DFT results

Au5In intermetallic [P2/m] / WC / density of states within about 0.2 eV of the Fermi level 0.299 states/eV per atom
Co3Pt intermetallic [I4/mmm], -3% uniaxial strain along [001] / BEEF-vdW / density of states within about 0.2 eV of the Fermi level 1.067 states/eV per atom / spin polarisation near the Fermi level -74.94 % / largest spin moment on one atom 1.763 μB
Sc4PSe3 [I4/mmm] / BEEF-vdW / density of states within about 0.2 eV of the Fermi level 0.458 states/eV per atom
CsGa6 intermetallic [Pm-3m] / DFT-LDA / density of states within about 0.2 eV of the Fermi level 0.406 states/eV per atom
niobium manganese gallium carbide (NbMnGaC) [P-6m2] / r²SCAN / density of states within about 0.2 eV of the Fermi level 0.526 states/eV per atom / spin polarisation near the Fermi level 11.59 % / largest spin moment on one atom 1.871 μB
yttrium indium nitride (Y6In2N) [Fm-3m] / GGA-PBEsol (remark: doubtful) / density of states within about 0.2 eV of the Fermi level 0.678 states/eV per atom
niobium tungsten sulfide (NbWS4) [R3m] / HSE06+D3(BJ) / density of states within about 0.2 eV of the Fermi level 0.318 states/eV per atom
TiPtNiGa intermetallic [F-43m] / LDA (VWN) / density of states within about 0.2 eV of the Fermi level 0.834 states/eV per atom / mean Fermi velocity 2.819 10⁵ m/s